Calculated properties

crystal; system; theory; remark; result
gas-phase negative ion formation via e⁻ + RuBr2(CO)3 → RuBr(CO)3 + Br⁻; -; r2SCAN-D4//ωB97X-D3(BJ); not checked against measurements; thermochemical threshold energy at 0 K -0.62 eV
wurtzite ZnO with Mg on 50% of the cation sites, with the dopants confined to every second basal plane; stress-free, Zn24Mg24O48 cell, single domain; hybrid DFT (HSE06); not checked against measurements; "elastic constant C11 210 GPa; elastic constant C12 112 GPa; elastic constant C13 98 GPa; elastic constant C33 184 GPa; elastic constant C44 50 GPa"